Formula	Symmetry	Method	Electron effective mass [m₀]
C$_{12}$H$_{18}$Cu$_{4}$I$_{4}$N$_{4}$	P$\bar{1}$	r²SCAN+rVV10	0.98
CdOsBr$_{6}$	C2/m	r²SCAN+rVV10	5.60
NaHgPO4	Cmcm	DFT-r2SCAN	0.37
tetragonal LaCeS2F2	P4mm	DFT-r2SCAN	0.48